Calculations on MoO2Cl2 on the rutile GeO2 (110) surface, bare (not dissociated, surface concentration 0.93E14 cm-2) with r2SCAN+rVV10 yield a d_min(Mo_ads-O_surf) of 2.08 Å, a d_min(O_ads-Ge_surf) of 1.86 Å, a largest change in d(Mo–O) from the free to the adsorbed molecule of 0.149 Å and a largest change in d(Mo–Cl) from the free to the adsorbed molecule of 0.062 Å.